At the r2SCAN+rVV10 level, the band of the bend of OH bonded to Si (mixed with the Si-O stretch of OH bonded to Si; motion of the slab's own bonds; the lower in wavenumber of 2 such; one mode per cell) at the reacting site before the step O-SiMe3* + AlMe3 → O-AlMe2* + SiMe4 (earlier: SiMe3(NMe2) binds at O-H and loses NMe2 as HNMe2) on (101) surface of α-cristobalite SiO<sub>2</sub> with 4.9 Q³ silanols/nm² (cell area 1.6 nm²) (remark: such values missed their lab check in r2SCAN+rVV10) shows a harmonic wavenumber of 885 cm⁻¹.